Computed values

Within rev-vdW-DF2, solid Sc(C5Me5)2(allyl) (hypothetical molecular crystal built by substitution into the Lu analogue's structure, I-4, 4 f.u. per primitive cell) is found to have a mean Sc-C bond length of 2.518 Å, a shortest intermolecular carbon–hydrogen contact distance of 2.54 Å, a shortest intermolecular C···C distance of 3.33 Å and a shortest intermolecular H···H distance of 2.28 Å.